compound  space group  case  method  remark  result
Al<sub>3</sub>Pd<sub>2</sub>IrY<sub>3</sub>  #189  (10-10) face, d<sub>slab</sub> = 12.1 Å  LDA  -  mean density of states in a window of roughly ±0.2 eV centred on E<sub>F</sub> 0.697 states/eV per atom
AgTeSe<sub>4</sub>  #13  (010) face, d<sub>slab</sub> = 7.9 Å  HISS  -  mean density of states in a window of roughly ±0.2 eV centred on E<sub>F</sub> 0.270 states/eV per atom
Sn<sub>2</sub>Au<sub>2</sub>CuAg  #71  (001) face, d<sub>slab</sub> = 20.3 Å  r²SCAN  doubtful  mean density of states in a window of roughly ±0.2 eV centred on E<sub>F</sub> 0.406 states/eV per atom
InCu  #87  (100) face, d<sub>slab</sub> = 4.7 Å  HISS  -  mean density of states in a window of roughly ±0.2 eV centred on E<sub>F</sub> 0.351 states/eV per atom
PdBa<sub>2</sub>Ge  #160  (11-20) face, d<sub>slab</sub> = 6.7 Å  r²SCAN+SOC  -  mean density of states in a window of roughly ±0.2 eV centred on E<sub>F</sub> 1.030 states/eV per atom
ZrIr2Si  -  (001) film, about 10 Å thick (on the ordered crystal's own axes)  HSE06  -  mean density of states in a window of roughly ±0.2 eV centred on E<sub>F</sub> 0.458 states/eV per atom
Au<sub>3</sub>Sb<sub>2</sub>  #72  -  PBEsol  -  mean density of states in a window of roughly ±0.2 eV centred on E<sub>F</sub> 0.409 states/eV per atom
Zn<sub>4</sub>AgAu<sub>3</sub>  #166  (11-20) face, d<sub>slab</sub> = 4.4 Å  optPBE-vdW  -  mean density of states in a window of roughly ±0.2 eV centred on E<sub>F</sub> 0.360 states/eV per atom
Y2ScRh3  Cmmm  (010) surface, 14.1 Å film  vdW-DF3-opt1  doubtful  mean density of states in a window of roughly ±0.2 eV centred on E<sub>F</sub> 0.610 states/eV per atom
Rh<sub>5</sub>ScMg<sub>4</sub>  #123  (110) face, d<sub>slab</sub> = 8.8 Å  HSE06  -  mean density of states in a window of roughly ±0.2 eV centred on E<sub>F</sub> 0.437 states/eV per atom
Pd<sub>2</sub>B  #58  (001) face, d<sub>slab</sub> = 7.8 Å  LDA  -  mean density of states in a window of roughly ±0.2 eV centred on E<sub>F</sub> 0.434 states/eV per atom
Sn<sub>2</sub>Te<sub>2</sub>Se  #166  two-dimensional structure, 1-layer  HSE06  doubtful: the k-mesh, or the interpolation on it, may be too coarse  mean density of states in a window of roughly ±0.2 eV centred on E<sub>F</sub> 0.348 states/eV per atom
La3Bi7  Cmmm  -  HSE06  -  mean density of states in a window of roughly ±0.2 eV centred on E<sub>F</sub> 0.452 states/eV per atom
ZnNiAs  #129  -  r²SCAN  -  mean density of states in a window of roughly ±0.2 eV centred on E<sub>F</sub> 0.428 states/eV per atom
AuRu<sub>2</sub>Sc<sub>3</sub>  #123  -  LDA  -  mean density of states in a window of roughly ±0.2 eV centred on E<sub>F</sub> 0.417 states/eV per atom
ordered In<sub>0.25</sub>Ga<sub>0.75</sub>  #139  (100) face, d<sub>slab</sub> = 6.1 Å  HISS  doubtful  mean density of states in a window of roughly ±0.2 eV centred on E<sub>F</sub> 0.318 states/eV per atom
Au<sub>2</sub>MgBa  -  film with its surfaces parallel to the (11-20) planes, thickness ≈ 14 Å, indices referred to the ordered cell, Ag substituted for the outermost Au  LDA  -  mean density of states in a window of roughly ±0.2 eV centred on E<sub>F</sub> 0.531 states/eV per atom
Zn<sub>2</sub>CuIrBa<sub>4</sub>  #187  (11-20) face, d<sub>slab</sub> = 6.6 Å  PBEsol  -  mean density of states in a window of roughly ±0.2 eV centred on E<sub>F</sub> 0.864 states/eV per atom
WTaS<sub>3</sub>Te  #8  -  LDA  -  mean density of states in a window of roughly ±0.2 eV centred on E<sub>F</sub> 0.529 states/eV per atom
Y2ZnIn  -  (110) film, about 10 Å thick, with Al for the outermost In  r²SCAN  -  mean density of states in a window of roughly ±0.2 eV centred on E<sub>F</sub> 0.960 states/eV per atom
Zn<sub>2</sub>RuHf<sub>3</sub>  #123  -  PBEsol  -  mean density of states in a window of roughly ±0.2 eV centred on E<sub>F</sub> 0.367 states/eV per atom; shear modulus (VRH average) 65.00 GPa; polycrystalline Young's modulus (Hill) 170.3 GPa; elastic tensor component C<sub>11</sub> 226.6 GPa; elastic tensor component C<sub>12</sub> 116.5 GPa; elastic tensor component C<sub>13</sub> 121.4 GPa
RaCrS2  P4/nmm  -  optPBE-vdW  -  mean density of states in a window of roughly ±0.2 eV centred on E<sub>F</sub> 0.175 states/eV per atom; DOS spin polarization near E<sub>F</sub> 89.23 %; highest spin magnetic moment among all atomic sites 3.483 Bohr magnetons
NiPt<sub>5</sub>Fe<sub>4</sub>  #123  (110) face, d<sub>slab</sub> = 7.6 Å  HISS  -  mean density of states in a window of roughly ±0.2 eV centred on E<sub>F</sub> 0.283 states/eV per atom; DOS spin polarization near E<sub>F</sub> -23.16 %
V<sub>3</sub>B<sub>3</sub>C  #63  (001) face, d<sub>slab</sub> = 4.4 Å  optB88-vdW  -  mean density of states in a window of roughly ±0.2 eV centred on E<sub>F</sub> 0.565 states/eV per atom